Calculated properties

BeHgS2(010) surface (Pmn21), slab thickness = 22.9 Å by HISS => computed band gap 2.43 eV
Na3Ba3As2Bi, thin film exposing the (10-10) face, ca. 7 Å thick, in the ordered crystal's own setting, outermost Ba sites occupied by Sr by DFT-HSE06 => computed band gap 0.47 eV
Cu5Ag4 (I4/mmm) by DFT-PBEsol => computed band gap 0.00 eV
SrAg2S2(0001) surface (P-3m1), slab thickness = 6.9 Å by HISS+SOC => computed band gap 2.47 eV
PdAgSn4 (P4/mmm), (101) surface, 15.1 Å film by HISS => computed band gap 0.00 eV
MnNi4Ge(100) surface (C2/m), slab thickness = 3.7 Å by DFT-r2SCAN => computed band gap 0.00 eV
Ba2UMnS4O2 (I4/mmm) by DFT-HSE06 => computed band gap 1.62 eV
Be2Zn3SSe4(010) surface (Cm), slab thickness = 3.8 Å by DFT-PBEsol => computed band gap 3.01 eV
HfZrNb2Sn2(100) surface (I4mm), slab thickness = 6.0 Å by DFT-r2SCAN => computed band gap 0.00 eV
Mo8Cr(110) surface (I4/mmm), slab thickness = 13.1 Å by MS1 => computed band gap 0.00 eV
KBaBi, (11-20) film, about 12 Å thick, with Au for the outermost K by DFT-HSE06 => computed band gap 0.00 eV
V3C (Pnma) by HISS => computed band gap 0.00 eV
Ir5CoAl4, thin film exposing the (110) face, thickness ≈ 8 Å, Rh substituted for the outermost Co by HISS => computed band gap 0.00 eV
W4Ru3Ni (Fmmm) by vdW-DF2 => computed band gap 0.00 eV
CuAgPbTe3 (P1) by AM05 => computed band gap 0.00 eV
CaHe2ZrF6 (Fm-3m) by DFT-r2SCAN => computed band gap 7.69 eV